Computed values

Q: What does r2SCAN meta-GGA give for a (11-20)-oriented surface of Sc3BO2 (P63/mmc, No. 194) (remark: perhaps lowered by a distortion)?
A: The surface energy is 0.54 J/m².

Task: estimate the r2SCAN+rVV10 result for a (0001)-oriented surface of Ca2SnTe3 (P-3m1, No. 164).
Answer: surface energy 0.41 J/m²

Q: What does r2SCAN meta-GGA give for a (110)-oriented surface of Mg7HgCd16Zn8O32 (C2/m, No. 12)?
A: The surface energy is 0.70 J/m².

Q: What does r2SCAN meta-GGA give for the (111) surface of VTcSi4 (Cmmm)?
A: The surface energy is 2.18 J/m².

Q: What does r2SCAN+rVV10 give for the (11-2) surface of Na8Ta2WSe12 (Cc)?
A: The surface energy is 0.30 J/m².

Q: What does r2SCAN meta-GGA give for a (112)-oriented surface of Be2GeSiBN5 (C2, No. 5) (remark: may be polar)?
A: The surface energy is 2.52 J/m².

Q: What does r2SCAN meta-GGA give for a (11-1)-oriented surface of Cu2CdGeO4 (C2/c, No. 15)?
A: The surface energy is 0.71 J/m².

Task: estimate the r2SCAN meta-GGA result for the (112) surface of Cs2KYH4F2 (I4/mmm).
Answer: surface energy 0.29 J/m²

Task: estimate the r2SCAN+rVV10 result for a (10-17)-oriented surface of YBO3 (R-3c, No. 167).
Answer: surface energy 1.27 J/m²

Task: estimate the r2SCAN meta-GGA result for a (115)-oriented surface of Sc3C2 (Fddd, No. 70).
Answer: surface energy 1.57 J/m²

Q: What does r2SCAN meta-GGA give for the (100) surface of Cs15AgPd8I16Cl32 (C2)?
A: The surface energy is 0.17 J/m².

Task: estimate the r2SCAN+rVV10 result for a (100)-oriented surface of RbNa2BiTe3 (P213, No. 198).
Answer: surface energy 0.27 J/m²

Task: estimate the r2SCAN+rVV10 result for a (001)-oriented surface of Cd6SnSe4S4 (P-42m, No. 111).
Answer: surface energy 0.61 J/m²

Task: estimate the r2SCAN+rVV10 result for a (0001)-oriented surface of Ge7SbTe6 (R-3, No. 148).
Answer: surface energy 0.16 J/m²

Task: estimate the DFT (PBEsol) result for a (021)-oriented surface of ZrGeSi (Cmcm, No. 63).
Answer: surface energy 1.48 J/m²

Q: What does r2SCAN meta-GGA give for a (100)-oriented surface of Tb2CdS4 (Fd-3m, No. 227)?
A: The surface energy is 0.67 J/m².

Q: What does r2SCAN+rVV10 give for the (210) surface of LaAs (Pm-3m) (remark: perhaps lowered by a distortion)?
A: The surface energy is 0.86 J/m².

Task: estimate the r2SCAN meta-GGA result for a (11-26)-oriented surface of BaCa6O(PO4)4 (R-3m, No. 166).
Answer: surface energy 0.93 J/m²

Task: estimate the r2SCAN meta-GGA result for a (31-2)-oriented surface of CaSc2ThHfN5 (Cm, No. 8).
Answer: surface energy 1.03 J/m²

Q: What does r2SCAN meta-GGA give for a (211)-oriented surface of Ba2CdN2 (I4/mmm, No. 139)?
A: The surface energy is 0.46 J/m².

Task: estimate the r2SCAN meta-GGA result for the (103) surface of CaPt2Al2 (I4/mmm).
Answer: surface energy 1.19 J/m²

Q: What does r2SCAN meta-GGA give for a (105)-oriented surface of Zr9S2 (I41/amd, No. 141)?
A: The surface energy is 1.69 J/m².

Task: estimate the r2SCAN+rVV10 result for a (010)-oriented surface of LiAgF4 (C2/c, No. 15).
Answer: surface energy 0.35 J/m²

Task: estimate the r2SCAN meta-GGA result for a (10-1)-oriented surface of PbLa7GaAl7O24 (P1, No. 1).
Answer: surface energy 1.50 J/m²